DFT results

rhombohedral Mg2Ga2O5 (space group R3m)
functional: TASK
calculated band gap: 4.33 eV

trigonal GeSi2 (space group P3m1), -1.2% uniaxial strain along [0001]
functional: DFT-HSE06
calculated band gap: 1.01 eV

SrO4I2 (space group Ccce)
functional: N12-SX
calculated band gap: 2.23 eV

hexagonal Ba2Ag6AlGa3 (space group P-6m2)
functional: DFT-HSE06
calculated band gap: 0.00 eV